| Formula | Symmetry | Case | Method | Result |
|---|---|---|---|---|
| lanthanum silver oxysulfide | P3m1, No. 156 | +3.6% [1-100] uniaxial strain, lateral dimensions fixed | PBE | energy relative to the unstrained cell 10.02 meV/atom; uniaxial stress, positive in tension 3.741 GPa |
| NaGaF4 | Cmcm, No. 63 | - | PBEsol | energy of formation -2.6 eV/atom |